Computed values

## K2NiF4-type Sr2VO4
PBEsol results
density of states within about 0.2 eV of the Fermi level: 0.333 states/eV per atom
spin polarisation near the Fermi level: 83.24 %

## Pd2Cu3Ga8 (space group Cmmm, no. 65), (010)-oriented surface, thickness t = 6.1 Å
optPBE-vdW results
remark: doubtful
density of states within about 0.2 eV of the Fermi level: 0.513 states/eV per atom

## SrRhSn (space group P4/nmm, no. 129), (100)-oriented surface, thickness t = 11.2 Å
PBEsol results
density of states within about 0.2 eV of the Fermi level: 0.628 states/eV per atom

## Zr6IrCu5 (space group Cmmm, no. 65), (010)-oriented surface, thickness t = 6.8 Å
PBEsol results
density of states within about 0.2 eV of the Fermi level: 1.164 states/eV per atom

## RuCo2PtAl4, (11-20) film, about 8 Å thick ({110} on the underlying cubic axes), with Ga for the outermost Al
GAM results
remark: doubtful
density of states within about 0.2 eV of the Fermi level: 0.609 states/eV per atom

## NiAgCu3 (space group R3m, no. 160), (11-20)-oriented surface, thickness t = 6.5 Å
r2SCAN results
density of states within about 0.2 eV of the Fermi level: 0.463 states/eV per atom
spin polarisation near the Fermi level: -31.83 %
largest spin moment on one atom: 0.914 μB

## Pt4Ag (space group I4/m, no. 87), (110)-oriented surface, thickness t = 13.3 Å
HSE06 results
density of states within about 0.2 eV of the Fermi level: 0.721 states/eV per atom

## Ta4Al5 (space group I4/mmm, no. 139)
r2SCAN results
density of states within about 0.2 eV of the Fermi level: 0.335 states/eV per atom

## YOs2Si2 (space group I4/mmm), (100) surface, 8.2 Å film
r2SCAN+SOC results
density of states within about 0.2 eV of the Fermi level: 0.738 states/eV per atom

## ScPdSi (space group P-6m2, no. 187), (11-20)-oriented surface, thickness t = 10.6 Å
HSE06 results
remark: doubtful: the cells may differ in a second way, such as a distortion that only some of them made, so their differences needn't come from the stated change
density of states within about 0.2 eV of the Fermi level: 0.301 states/eV per atom

## Y3RhGa3Sn2, (10-10)-oriented film, ca. 12 Å thick, in the ordered crystal's own setting, outermost Sn sites occupied by Ge
optB86b-vdW results
density of states within about 0.2 eV of the Fermi level: 0.377 states/eV per atom

## Ti4RuFe3 (space group P4/mmm), (110) surface, 4.2 Å film
PBEsol results
density of states within about 0.2 eV of the Fermi level: 1.234 states/eV per atom

## Rh2CuAl3 (space group P4/mmm, no. 123), (110)-oriented surface, thickness t = 8.3 Å
PBEsol results
density of states within about 0.2 eV of the Fermi level: 0.505 states/eV per atom

## Ca5Au4Ge (space group P4/mmm, no. 123)
HISS results
density of states within about 0.2 eV of the Fermi level: 0.472 states/eV per atom

## BaSc4Al5 (space group P4/mmm, no. 123), (110)-oriented surface, thickness t = 9.8 Å
r2SCAN results
density of states within about 0.2 eV of the Fermi level: 0.636 states/eV per atom

## Ca3La2 (space group R-3m), (11-20) surface, 5.6 Å film
r2SCAN results
density of states within about 0.2 eV of the Fermi level: 1.452 states/eV per atom